Simulation summary

When an O atom (bonded to 2 In and 2 Zn; 2.75 Å from the defect) at interstitial H (charge +1; as a hydroxyl; nearest metals Zn at 2.5 Å, Zn at 2.5 Å, In at 2.6 Å, In at 2.8 Å and In at 3.1 Å) in non-crystalline InGaZnO4 is calculated with LAK on r2SCAN geometries (remark: such values missed their lab check; a learned potential made the glass; includes a lasting rearrangement of the glass), the quadrupole coupling C_Q of ¹⁷O is -2.25 MHz.